Calculated properties

compound, space group, case, method, remark, result
amorphous gallium zinc oxide with an atomic Ga:Zn ratio of 5:1, -, "O atom (neighbours Ga at 1.85 Å (which has 3 O), Ga at 1.91 Å (5 O), Zn at 1.95 Å (4 O); 2.86 Å from the defect) at an O vacancy (charge +1; the missing O was bonded to 3 Ga; nearest metals Ga at 1.7 Å, Ga at 1.8 Å, Ga at 2.3 Å, Ga at 3.4 Å and Ga at 3.4 Å)", LAK on r2SCAN geometries, not checked against measurements; a learned potential made the glass; this form is never the stable one in HSE06, isotropic ¹⁷O hyperfine coupling -61.9 MHz; principal ¹⁷O hyperfine value (smallest in size) -48.3 MHz; principal ¹⁷O hyperfine value (middle in size) -48.6 MHz; principal ¹⁷O hyperfine value (largest in size) -88.9 MHz
product complex of the gas-phase protolysis Cu(Me-amd) + HCOOH → Cu(HCOO) + HMe-amd, -, "singlet; HMe-amd: N,N'-dimethylacetamidine, Me-amd: N,N'-dimethylacetamidinate", PW6B95-D3(BJ)//ωB97X-D3(BJ), not checked against measurements, enthalpy at 298 K relative to the separated reactants -234.0 kJ/mol
unpassivated AlN(10-10) surface, -, "etch step *NH2 + *NH → *N + NH3(g) (NH3 forming from NH2 and a neighbouring NH; once the site has reacted with 3 HCl), A = 0.93 nm² per surface cell", RPBE//r2SCAN+rVV10, not checked against measurements; a better way to the gas may need less, desorption energy of the gaseous product 0.74 eV
phosphosilicate glass with one P to eight Si (modelled as Si32P4O74), -, "one NO molecule, at one cell's lowest site, centred 3.12 Å from the nearest atom of the undisturbed glass, closest contact O to O 3.08 Å", rev-vdW-DF2 on r2SCAN+rVV10 geometries, not checked against measurements; the glass is a bond-switching model; the search can miss sites where the gas takes an electron or reacts, "solution energy (from the free gas, negative if bound) -0.37 eV"
vacant O site in amorphous InGaZnO4 (270 K/ps quench), -, mean of the values at the individual sites, HSE06 + transition-state theory with r2SCAN prefactors, a learned potential made the glass; not checked against measurements, "log10 of the lowest-barrier hop's rate per second (charge +2, the vacancy moves, at 100 °C) 3.3; log10 of the lowest-barrier hop's rate per second (charge +2, the vacancy moves, at 250 °C) 6.0; log10 of the lowest-barrier hop's rate per second (charge +2, the vacancy moves, at 400 °C) 7.5"
sinoite (Si2N2O), -, "Al dopant on a Si site (Al_Si), charge +1, spin 1, about C1 symmetry, nucleus: Si with 1 O at 1.60 Å and 3 N at 1.70 to 1.77 Å, 1.77 Å from the atom with the most spin, mean of 2 alike", PBEsol on HSE06 geometries, the isotropic part lacks core polarization, isotropic ²⁹Si hyperfine coupling a 7.83 MHz; axial ²⁹Si hyperfine coupling b (A∥ = a + 2b) -0.15 MHz
amorphous gallium zinc oxide with an atomic Ga:Zn ratio of 1:5, -, "O atom (bonded to 4 Zn; 3.99 Å from the defect) at interstitial H (charge -1; as a hydroxyl; nearest metals Zn at 2.4 Å, Zn at 2.4 Å, Zn at 2.6 Å, Zn at 2.6 Å and Zn at 3.3 Å)", r2SCAN, "not checked against measurements; a learned potential made the glass; it may ionize in a larger cell; metals trap two of the electrons, and in HSE06 such forms are almost never as stable as charge +1; includes a lasting rearrangement of the glass; without the cell's charged background, about 0.2 eV higher per unit of positive charge; with the core hole its sign may differ", initial-state O 1s binding-energy shift (relative to its element's mean in the defect-free film) -0.29 eV; initial-state O 1s binding-energy shift (relative to the same atom without the defect) 0.03 eV
amorphous 2:1:1 indium-gallium-zinc oxide, -, "O atom (bonded to 1 In, 1 Ga and 1 Zn; 2.71 Å from the defect) at an O vacancy holding two H (charge 0; as two H on metals; the missing O was bonded to 3 In and 1 Zn; nearest metals In at 2.0 Å, In at 2.2 Å, In at 2.3 Å, Zn at 3.1 Å and Ga at 3.6 Å)", r2SCAN, not checked against measurements; a learned potential made the glass; with the core hole its sign may differ, initial-state O 1s binding-energy shift (relative to its element's mean in the defect-free film) 0.04 eV; initial-state O 1s binding-energy shift (relative to the same atom without the defect) 0.42 eV
gaseous YCl3(NCMe)⁻, -, "doublet, anion of: (acetonitrile)trichloroyttrium", ωB97X-D3(BJ), -, zero-point energy 1.301 eV
α-cristobalite SiO2(101) with 4.9 single silanols per nm², -, "reaction O-SiH2I* + H2O + H2O → O-SiH2(OH)* + HI + H2O (co-reactant's ligand exchange; following O-H* + SiH2I2 → O-SiH2I* + HI; the grafted Si is bonded to one O of the surface), 1.63 nm² cell", HSE06-D3(BJ)//r2SCAN+rVV10, not checked against measurements, "co-adsorption energy of both molecules before reaction (negative if bound) -1.27 eV; reaction energy (from the separated reactants to the separated products) 0.08 eV; reaction energy (from the separated reactants to the separated products, at the best site found) -0.31 eV; reaction energy (from the separated reactants to the adsorbed products, before desorption) -1.05 eV; desorption energy of both gaseous products 1.13 eV"
OSG network (SiCOH) of composition Si32C16O48H32 whose bridging units are 25% CH2, -, "one CH4 molecule, saddle point at one simulation cell's bottleneck, Si11C5O6 ring, centered 1.43 Å from the closest atom of the pristine glass, closest contact H···H = 1.79 Å", r2SCAN+rVV10, the glass is a bond-switching model, harmonic wavenumber of the guest with the glass held still (highest mode) 3210 cm-1; harmonic wavenumber of the guest with the glass held still (2nd highest mode) 3180 cm-1; harmonic wavenumber of the guest with the glass held still (3rd highest mode) 3150 cm-1; harmonic wavenumber of the guest with the glass held still (4th highest mode) 3040 cm-1; harmonic wavenumber of the guest with the glass held still (5th highest mode) 1580 cm-1; harmonic wavenumber of the guest with the glass held still (6th highest mode) 1560 cm-1
the product complex of the gas-phase ligand exchange SiH3N(CH3)2 + Al(C2H5)3 → SiH2(CH2CH3)(N(CH3)2) + AlH(C2H5)2, -, singlet, PBE0-D3(BJ)//ωB97X-D3(BJ), not checked against measurements, enthalpy at 298 K relative to the separated reactants -113.4 kJ/mol
CH2CCH adsorbed on Ru(10-11), -, -, rev-vdW-DF2, -, net Bader charge on the adsorbate -0.66 e; work function change on adsorption (one adsorbate per 0.93 nm²) -0.45 eV; highest harmonic wavenumber of the adsorbate 3002 cm-1
gaseous GeMe2Br⁺, -, "singlet, cation of: bromodimethylgermanium", ωB97X-D3(BJ), -, zero-point energy 2.019 eV
monoclinic Ga2O3, -, "N-N pair (N_O–N_O), charge +1, spin 1/2, on the O site with 3 Ga at a mean 1.87 Å and the O site with 3 Ga at a mean 1.87 Å, about C2h symmetry, nucleus: N with 1 N at 1.37 Å and 3 Ga at 1.97 to 2.30 Å, part of the defect and with the most spin, mean of 2 alike", r2SCAN on HSE06 geometries, this charge is never the stable one, quadrupole coupling eQVzz/h of ¹⁴N -3.72 MHz; net spin on the atom (in its Voronoi cell) 0.371 electrons
perovskite-type LaScO3, -, "stress-free Pnma structure, pseudocubic axes a ≤ b ≤ c, single domain, 0 K, constant strain", PBEsol, -, lowest principal static permittivity 29.6; middle principal static permittivity 32.4; highest principal static permittivity 32.5
"bare NiSi(010), in the setting Pnma, whose b is the shortest axis", -, 1.13 nm² cell, rev-vdW-DF2//r2SCAN+rVV10, -, work function 4.87 eV
Li2MgIn, Fm-3m, -, PBEsol + Boltzmann transport, the same calculation in r2SCAN missed its lab check, phonon-limited resistivity at 295 K 8.97 μΩ cm; phonon-limited resistivity at 373 K 11.7 μΩ cm; phonon-limited resistivity at 673 K 21.7 μΩ cm
SiH3F(a) → SiH2F(a) + H(a) on CoSi(100)-Co/Si, -, -, rev-vdW-DF2, it probably has a faster way to split, Si-H distance in the transition state (breaking bond) 2.46 Å; magnitude of the transition state's imaginary frequency (rigid slab) 382 cm-1; net Bader charge on the adsorbate in the transition state -0.29 e; zero-point correction to the forward barrier -0.09 eV
cluster of 3 Cu atoms on the bare monoclinic HfO2(-111) surface, -, unreacted adsorbed state, r2SCAN+rVV10, "this method missed its lab check; the heaped form may be barely stable, or a saddle", energy of the heaped or upright form less the flat-lying form 0.45 eV
surface decomposition of SiHCl3* to SiHCl2* + Cl* on the Si termination of NiSi2(111), -, -, harmonic transition-state theory on optB88-vdW//rev-vdW-DF2, the same calculation in rev-vdW-DF2 missed its lab check on barriers, "log10 of the forward rate constant in s⁻¹ (200 °C) 7.2; log10 of the forward rate constant in s⁻¹ (300 °C) 8.1; log10 of the forward rate constant in s⁻¹ (400 °C) 8.7; log10 of the backward rate constant in s⁻¹ (300 °C, per site at unit coverages) 0.3; log10 of the reaction probability per collision from the gas (300 °C) -3.8"
4H-SiC, P6_3mc, "Y dopant on a C site (Y_C), 4H crystal, defect of charge +2 and spin 2S = 1, Y sitting off the k-type C lattice site", r2SCAN, -, displacement of Y from the lattice site 0.98 Å
the gas-phase dissociation MgEt2⁻ → MgEt⁻ + C2H5, -, -, ωB97M-V//ωB97X-D3(BJ), not checked against measurements, dissociation energy at 0 K 1.58 eV
the reaction Rh(acac)(cod)* + O* → Rh(acac)* + cyclo[CH(O)CH2CH2CHCHCH2CH2CH]* on Rh(211), -, "acac: acetylacetonate, cod: 1,5-cyclooctadiene", harmonic transition-state theory on rev-vdW-DF2, "this method missed its lab check on barriers; the saddle is only one stage's, and another may be higher; a much lower path may exist; DFT didn't follow the whole path", "log10 of the forward rate constant in s⁻¹ (200 °C, per site at unit coverages) -16.6; log10 of the forward rate constant in s⁻¹ (300 °C, per site at unit coverages) -11.5; log10 of the forward rate constant in s⁻¹ (400 °C, per site at unit coverages) -8.0; log10 of the backward rate constant in s⁻¹ (300 °C, per site at unit coverages) -15.5"
"pyridine adsorbed on Si(111), with one Cl on each top Si atom", -, "coverage 0.87 × 10¹⁴ cm⁻², molecular state", RPBE-D3//r2SCAN+rVV10, not checked against measurements, adsorption energy (negative if bound) -0.28 eV
the gas-phase reaction Al(EtCp)(CH3)2 → Al(cyclo[C(CH2CH2)CHCHCHCH])(CH3) + CH4, -, -, PBE0-D3(BJ), the same calculation in ωB97M-V missed its lab check on main-group barriers, activation enthalpy at 298 K (one step) 192.1 kJ/mol; activation entropy at 298 K and 1 bar (one step) -24 J/(mol K)
gaseous indium trichloride (InCl3), -, "In atom (bonded to 3 Cl), in the isolated-molecule limit", RPBE ΔSCF on r2SCAN+rVV10 geometries, "its lab check passed, but lacked some of these elements; its calibration, in a metal, may not carry over", "core-level In 3d5/2 binding energy (from the vacuum level, calibrated to one measured line) 453.05 eV"
CaPtSn, Pnma, "r2SCAN structure, axes b < a < c", HSE06, -, "product ρλ of resistivity and mean free path (constant mean free path, along a) 32.8 ×10⁻¹⁶ Ω m²; product ρλ of resistivity and mean free path (constant mean free path, along b) 17.2 ×10⁻¹⁶ Ω m²; product ρλ of resistivity and mean free path (constant mean free path, along c) 17.9 ×10⁻¹⁶ Ω m²; product ρλ of resistivity and mean free path (constant mean free path, from the conductivity's mean over directions) 20.8 ×10⁻¹⁶ Ω m²"
a-Al2O3 (7.2 OH/nm²), -, "reaction O-[C3H9Si]* + AlMe3 → O-AlMe2* + [C3H9Si]Me (AlMe3 = trimethylaluminium) at a full inhibitor layer of (dimethylamino)trimethylsilane (bound by SiMe3(NMe2) + H* → SiC3H9* + C2H7N; 2.7 per nm²), surface cell area 1.11 nm², p = 10 Pa", transition-state theory on HSE06-D3(BJ)//r2SCAN+rVV10, not checked against measurements; one patch of a glass that a learned potential made; the slab has a lower form; with estimated vibrations, "log10 of the net rate per site in s⁻¹, ignoring competing reactions (150 °C) -9.4; log10 of the net rate per site in s⁻¹, ignoring competing reactions (250 °C) -8.0; log10 of the net rate per site in s⁻¹, ignoring competing reactions (350 °C) -7.1"
polar orthorhombic (Pca21) HfO2 with uncompensated vacancies on 1.56% of the O sites, -, "(111) film at +2% biaxial strain, Hf32O63 cell", r2SCAN+rVV10, not checked against measurements, mean static permittivity (at fixed strain) 23.2; static permittivity normal to the film (at fixed strain) 21.6; mean optical permittivity 4.89; static permittivity along the long axis a (at fixed strain) 20.0; static permittivity along b (at fixed strain) 25.3; static permittivity along the polar axis c (at fixed strain) 24.2
reaction NbH3Cp2* → NbH2Cp2* + H* on Si-terminated NbSi2(10-12), -, -, optB88-vdW//rev-vdW-DF2, the same calculation in rev-vdW-DF2 missed its lab check; the surface itself rearranges, activation barrier from the adsorbed reactant 0.42 eV; energy of the transition state relative to the gas-phase reactant -1.13 eV
reaction of TaCl5 with HCOOH to form Ta(HCOO)Cl4 and HCl in the gas phase, -, -, ωB97M-V//ωB97X-D3(BJ), -, Eckart tunneling factor at the highest transition state (100 °C) 1; Eckart tunneling factor at the highest transition state (200 °C) 1; Eckart tunneling factor at the highest transition state (300 °C) 1; Eckart tunneling factor at the highest transition state (400 °C) 1